{"compound": "BiSBr", "space_group": "Pnma", "method": "r²SCAN+rVV10 with independent particles and r²SCAN+rVV10's gap, at long wavelengths", "IPA birefringence Δn(0) in the static limit": 0.108, "static refractive index in the independent-particle approximation": 2.82}
{"compound": "Ca₂CuPBr₂", "space_group": "P6₃/mmc", "method": "r²SCAN+rVV10 with independent particles and HSE06's gap, at long wavelengths", "IPA birefringence Δn(0) in the static limit": 0.261, "static refractive index in the independent-particle approximation": 2.35}
{"compound": "NaCuS", "space_group": "P-6m2", "method": "r²SCAN+rVV10 with independent particles and HSE06's gap, at long wavelengths", "IPA birefringence Δn(0) in the static limit": 0.524, "static refractive index in the independent-particle approximation": 2.43}
{"compound": "Zn3In2Se6", "space_group": "R3", "method": "r²SCAN+rVV10 with independent particles and HSE06's gap, at long wavelengths", "IPA birefringence Δn(0) in the static limit": 0.012, "static refractive index in the independent-particle approximation": 2.56}
{"compound": "GeS₂", "space_group": "Pmc2₁", "method": "r²SCAN+rVV10 with independent particles and HSE06's gap, at long wavelengths", "IPA birefringence Δn(0) in the static limit": 0.068, "static refractive index in the independent-particle approximation": 2.38, "measured": "GeS2 (amorphous): refractive index = 2.2 (at 589 nm)"}
{"compound": "La₂TiO₃S₂", "space_group": "Cm", "method": "r²SCAN with independent particles and G0W0's gap, at long wavelengths", "IPA birefringence Δn(0) in the static limit": 0.113, "static refractive index in the independent-particle approximation": 2.23}
{"compound": "Rb3Ga5Al4", "space_group": "I-4m2", "method": "r²SCAN with independent particles and r²SCAN's gap, at long wavelengths", "IPA birefringence Δn(0) in the static limit": 0.049, "static refractive index in the independent-particle approximation": 4.69}
{"compound": "LaSbN₂", "space_group": "C2/c", "method": "r²SCAN+rVV10 with independent particles and HSE06's gap, at long wavelengths", "IPA birefringence Δn(0) in the static limit": 0.587, "static refractive index in the independent-particle approximation": 3.09}